Calculated properties

When oxygen vacancy in amorphous In–Zn–O (In:Zn = 1:5) (realization no. 4 of the 150-atom cell) is calculated with HSE06 + transition-state theory with r2SCAN prefactors (remark: a learned potential made the glass; not checked against measurements; the highest saddle's energy is only estimated), the activation energy E_a for diffusion of the defect with charge +2 between 100 and 400 °C is 1.21 eV and the log10 of the frequency factor D_0 for diffusion in cm²/s, charge +2, 100–400 °C is -0.9.

We ran ωB97X-D3(BJ) on gaseous Ga(acac)2⁻ (singlet, rearranged, anion of: bis(acetylacetonato)gallium) and found that its Hirshfeld charge of the gallium atom is 0.08 e.

When the gas-phase dissociation PhCN⁻ → C7H4N (SMILES N#Cc1[c]cccc1) + H⁻ (parent molecule: benzonitrile) is calculated with ωB97M-V//ωB97X-D3(BJ) (remark: not checked against measurements), the dissociation energy at 0 K is 4.21 eV.

When a Zn atom (bonded to 4 O; 3.97 Å from the defect) at an O vacancy holding one H (charge -1; as H on metal; the missing O was bonded to 1 In, 2 Ga and 1 Zn; nearest metals Ga at 1.6 Å, In at 1.8 Å, Ga at 2.1 Å, Zn at 2.6 Å and Zn at 3.6 Å) in amorphous In-Ga-Zn oxide (In:Ga:Zn = 1:2:1) is calculated with HSE06 on r2SCAN geometries (remark: such values missed their lab check; a learned potential made the glass; metals trap two of the electrons, and in HSE06 such forms are almost never as stable as charge +1), the ⁶⁷Zn quadrupolar coupling constant C_Q is 17.0 MHz.

We ran ωB97M(2)//PBE0-D3(BJ) on the gas-phase reaction InH2Cl → InH + HCl (remark: not checked against measurements) and found that its enthalpy of activation at 298 K (one step) is 193.9 kJ/mol.

When the gas-phase reaction GeH3(NEtMe) → GeH2(NEtMe) + H is calculated with a collision-limit estimate on r2SCAN-D4//PBE0-D3(BJ) (remark: not checked against measurements), the maximum possible log10 k∞ at 200 °C, k∞ in s⁻¹ is -17.8, the maximum possible log10 k∞ at 300 °C, k∞ in s⁻¹ is -11.7 and the maximum possible log10 k∞ at 400 °C, k∞ in s⁻¹ is -7.5.

When loss of one Cl atom from adsorbed AlCl₂I to the surface, forming AlClI* and Cl*, on Al-terminated Al₃Ti(110) is calculated with RPBE//rev-vdW-DF2, the activation energy from the adsorbed reactant is 0.20 eV and the transition-state energy relative to the gas-phase reactant is -1.06 eV.

We ran r2SCAN+rVV10 on wurtzite-structure AlN with 8.33% of its cation sites occupied by Nd (cell relaxed to zero stress, single Al₄₄Nd₄N₄₈ SQS, all units switched together via the layered hexagonal phase) and found that its average displacement of the anions with respect to the cations is 1.182 angstrom and its Z* of an anion averaged over its travel is -2.97 e.

We ran a collision-limit estimate on ωB97M-V//PBE0-D3(BJ) on the gas-phase reaction AlMe2(OiPr) → AlMe2 + OiPr (remark: not checked against measurements) and found that its maximum possible log10 k∞ at 200 °C, k∞ in s⁻¹ is -36.0, its maximum possible log10 k∞ at 300 °C, k∞ in s⁻¹ is -26.3 and its maximum possible log10 k∞ at 400 °C, k∞ in s⁻¹ is -19.6.

When the recoil ejection of NH4 from the surface of β-Si3N4(0001) with 6.0 NH2 and 6.0 NH per nm², then modified (added HCl: 2.7 per nm²) (kick along the outward normal to the group NH4 as a whole, which has no covalent bonds to the surface and whose N lies 1.01 Å below the highest atom, 1.50 nm² cell at 0 K) is calculated with RPBE on r2SCAN geometries (remark: not checked against measurements; it's an ion on the surface but leaves neutral, so this includes moving an electron), the energy required to fully detach neutral NH₄ without re-optimisation of either fragment is 4.99 eV.

When the reaction Sc(TMEDA)* + 3 F* → Sc vacancy + ScF3(TMEDA)(g) (TMEDA = tetramethylethylenediamine) at a top Sc atom (originally bonded to 5 F) on 5-coordinated surface site of ScF₃ (100) (lateral cell area of 1.62 nm²) is calculated with ωB97M-V//r2SCAN+rVV10 (remark: not checked against measurements; the vacancy's form may be peculiar to r2SCAN+rVV10), the energy to desorb the etch product is 5.38 eV.

When AuTe2I (Pmma) (r2SCAN structure, axes b < c < a) is calculated with r2SCAN+SOC (remark: without dispersion, so weakly bound layers or chains may lie too far apart; its Fermi surface is small, so slight doping could change this greatly), the a-axis ρ₀λ figure of merit in the constant-mean-free-path approximation is 468 ×10⁻¹⁶ Ω m², the ρ₀λ product along b (constant mean free path approximation) is 104 ×10⁻¹⁶ Ω m², the resistivity–mean free path product for transport along c, constant-λ approximation is 176 ×10⁻¹⁶ Ω m² and the resistivity × mean free path (constant MFP, based on direction-averaged conductivity) is 172 ×10⁻¹⁶ Ω m².

When diffusion of interstitial oxygen in Au (Fm3̄m) (at the highest-energy saddle point for 3D diffusion, O coordinated by 6 Au) is calculated with r2SCAN, the O Bader charge is -0.87 e and the Bader atomic volume of oxygen is 9.3 Å³.

When the reaction Si2H6(g) + H* → Si2H5* + H2(g) (exchange with a surface group; the molecule's Si atom gives one of its own H atoms to the leaving group, and takes the surface's) at a surface Si atom on hydrogen-terminated Si(111) surface (periodic cell with a 1.15 nm² cross section) is calculated with transition-state theory on HSE06-D3(BJ)//r2SCAN+rVV10 with a ωB97M-V cluster correction (remark: not checked against measurements), the base-10 logarithm of the forward reaction rate (s⁻¹ per vacant site) for the gaseous reactant at 1 Torr and 400 °C is -10.1, the base-10 logarithm of the forward reaction rate (s⁻¹ per vacant site) for the gaseous reactant at 1 Torr and 600 °C is -6.7, the base-10 logarithm of the forward reaction rate (s⁻¹ per vacant site) for the gaseous reactant at 1 Torr and 800 °C is -4.4, the base-10 logarithm of the forward reaction rate (s⁻¹ per vacant site) for the gaseous reactant at 1 Torr and 1000 °C is -2.9, the base-10 log of the elementary-step rate constant, in s⁻¹, from the adsorbed initial state at 400 °C is -2.5 and the base-10 log of the elementary-step rate constant, in s⁻¹, from the adsorbed initial state at 600 °C is 1.3.

We ran r2SCAN+rVV10 on polar orthorhombic Hf₀.₂₅Zr₀.₇₅O₂ (S.G. 29, Pca21), 1.56% O site vacancies, uncompensated (zero stress, single Zr₂₄Hf₈O₆₃ SQS, homogeneous polarization switching via Pbcm, O ions crossing the cation planes) (remark: this method missed its lab check; real films switch at far lower fields) and found that its E_c,int from the path's maximum slope, forward direction is 14.0 MV/cm and its theoretical intrinsic coercivity from the steepest slope of the polarization-reversal path, backward is 14.0 MV/cm.

We ran a collision-limit estimate on ωB97M(2)//PBE0-D3(BJ) on the gas-phase reaction MgPh2 → MgPh + Ph (remark: not checked against measurements) and found that its maximum possible log10 k∞ at 200 °C, k∞ in s⁻¹ is -14.7, its maximum possible log10 k∞ at 300 °C, k∞ in s⁻¹ is -8.8 and its maximum possible log10 k∞ at 400 °C, k∞ in s⁻¹ is -4.7.